DFT results

Task: estimate the r2SCAN+rVV10 result for SnO (space group Pca21) (+1.5% uniaxial strain along [100]).
Answer: lattice constant a 5.419 Å, lattice constant b 5.597 Å, lattice constant c 5.065 Å, density 5.824 g/cm³, mean distance to the nearest neighbour 2.107 Å and shortest distance from O to its first shell of neighbours 2.107 Å
In the lab, unstrained SnO (tP4, P4/nmm) shows a density of 6.45 g/cm³.

Task: estimate the r2SCAN result for cadmium sulphide (space group R3m, no. 160).
Answer: lattice constant a 4.161 Å, lattice constant c 30.48 Å, density 4.724 g/cm³ and mean distance to the nearest neighbour 2.545 Å
As measured, CdS (hexagonal, P63mc) has a density of 4.82 g/cm³ (298 K).

Q: What does r2SCAN+rVV10 give for F$_{2}$NiPt (space group R$\bar{3}$m, no. 166) (+2.4% biaxial strain in the (0001) plane)?
A: The lattice constant a is 2.814 Å, the lattice constant c is 25.45 Å, the density is 8.326 g/cm³, the mean distance to the nearest neighbour is 2.180 Å, the shortest distance from F to its first shell of neighbours is 1.968 Å and the longest distance from F to its first shell of neighbours is 1.968 Å.

Task: estimate the r2SCAN+D3(BJ) result for MoNbS$_{6}$W (space group P3m1, no. 156) (+1.5% uniaxial strain along [11-20]).
Answer: lattice constant a 3.226 Å, lattice constant c 18.20 Å, density 5.668 g/cm³, mean distance to the nearest neighbour 2.420 Å, shortest distance from S to its first shell of neighbours 2.406 Å and longest distance from S to its first shell of neighbours 2.454 Å

Q: What does HSE06+D3 give for rhombohedral S (space group R-3) (+1.5% biaxial strain in the (0001) plane)?
A: The lattice constant a is 11.09 Å, the lattice constant c is 4.493 Å, the density is 2.004 g/cm³, the mean distance to the nearest neighbour is 2.045 Å, the shortest distance from S to its first shell of neighbours is 2.045 Å and the longest distance from S to its first shell of neighbours is 2.045 Å.
Experimentally, unstrained S (epsilon rhombohedral (S6 rings), R-3) has a density of 2.14 g/cm³. Experimentally, unstrained S (rhombohedral, S6 rings, R-3) has a = 10.818, c = 4.28 Å (298 K, X-ray diffraction).

Q: What does r2SCAN give for In4GaSb5 (space group R-3m) (at 1 GPa)?
A: The lattice constant a is 4.247 Å, the lattice constant c is 51.53 Å, the density is 7.042 g/cm³, the mean distance to the nearest neighbour is 2.971 Å, the shortest distance from Sb to its first shell of neighbours is 2.880 Å and the longest distance from Sb to its first shell of neighbours is 3.048 Å.

Task: estimate the HSE06 result for O$_{6}$PtY$_{2}$Zn (space group C2/m, no. 12).
Answer: lattice constant a 9.726 Å, lattice constant b 5.405 Å, lattice constant c 5.415 Å, density 7.476 g/cm³, mean distance to the nearest neighbour 2.047 Å and β of the conventional cell 123.5 °

Q: What does r2SCAN give for AlCuPt$_{2}$ (space group P2/m, no. 10)?
A: The lattice constant a is 4.401 Å, the lattice constant b is 2.863 Å, the lattice constant c is 4.827 Å, the density is 14.07 g/cm³, the mean distance to the nearest neighbour is 2.613 Å and the β of the conventional cell is 111.2 °.

Q: What does PBEsol give for Sr4NbSb3O14 (space group Cm) (-2% biaxial strain in the (001) plane)?
A: The lattice constant a is 26.90 Å, the lattice constant b is 3.876 Å, the lattice constant c is 5.760 Å, the density is 5.710 g/cm³, the mean distance to the nearest neighbour is 2.031 Å and the shortest distance from O to its first shell of neighbours is 1.882 Å.

Task: estimate the PBEsol result for FeNi9Zn2 (space group P4/mmm) (-2% biaxial strain in the (001) plane).
Answer: lattice constant a 3.437 Å, lattice constant c 10.76 Å, density 9.335 g/cm³, mean distance to the nearest neighbour 2.430 Å, shortest distance from Ni to its first shell of neighbours 2.430 Å and longest distance from Ni to its first shell of neighbours 2.518 Å

Task: estimate the r2SCAN result for Cu$_{2}$HgSe$_{2}$SiTe$_{2}$ (space group Fmm2, no. 42).
Answer: lattice constant a 8.444 Å, lattice constant b 8.495 Å, lattice constant c 11.29 Å, density 6.307 g/cm³ and mean distance to the nearest neighbour 2.460 Å

Task: estimate the r2SCAN result for Cu$_{5}$Ge (space group C2/m, no. 12) (-2.4% biaxial strain in the (100) plane).
Answer: lattice constant a 8.217 Å, lattice constant b 3.604 Å, lattice constant c 4.995 Å, density 9.185 g/cm³, mean distance to the nearest neighbour 2.471 Å and shortest distance from Cu to its first shell of neighbours 2.458 Å